Simulation summary

According to GGA-PBEsol, inverse perovskite La3InO (under uniaxial strain of +2.25% in the [110] direction) has a lowest zone-center optical phonon frequency (negative if imaginary) of 78.71 1/cm. When VFe (Pm-3m) is measured, the ordered moment is 1.14 μB (CsCl type, ordered, for Fe, approximate, derived from sublattice moments of 80% ordered sample). According to MS-B86bl, cubic VFe intermetallic (Pm-3m) (remark: doubtful) has a N(E) within ~0.2 eV of EF of 0.986 states/eV per atom, a ⟨vF⟩ of 3.552 10⁵ m/s, a spin polarization around the Fermi energy of 36.04 % and a largest local spin magnetic moment μ_spin of 1.721 μ_B. At the r²SCAN level, cubic iron niobium fluoride FeNbF6 (Fm-3m) (-0.5% biaxial strain parallel to (001)) (remark: doubtful: the cells may be in different spin or electronic states, so their differences needn't come from the stated change) shows a N(E) within ~0.2 eV of EF of 0.555 states/eV per atom, a largest local spin magnetic moment μ_spin of 3.687 μ_B, an E_strained − E_unstrained of -2.405 meV atom⁻¹ and a mean in-plane stress σ∥ (positive = tensile) of -1.699 GPa. At the MS-B86bl level, orthorhombic Rb2AgBr3Cl (Amm2) shows a N(E) within ~0.2 eV of EF of 0.512 states/eV per atom.